DFT results

wurtzite GaN [P63mc], Mn on Ga's site, charge +1, spin 3/2, about Cs symmetry, nucleus: Ga with 4 N at 1.93 to 2.02 Å, 3.18 Å from the atom with the most spin; DD-PBE0 on HSE06 geometries (remark: the isotropic part lacks core polarization); isotropic hyperfine parameter a(⁶⁹Ga): 19.2 MHz; ⁶⁹Ga anisotropic hyperfine parameter b (A∥ = a + 2b): 1.08 MHz